Computed values

Crystal  Space group  System  Theory  Result
hexagonal MoB₂  P6₃/mmc  C_B center (site 2 of 3), x_C = 12.5%  DFT (LDA)  density of electronic states g(E) within roughly 0.4 eV on either side of the Fermi level 0.376 states/eV per atom
cubic ordered SrCd₀.₅Hg₀.₅  Fm-3m  -  MACE-MPA-0 (machine-learned potential)  mean atomic volume 33 Å3/atom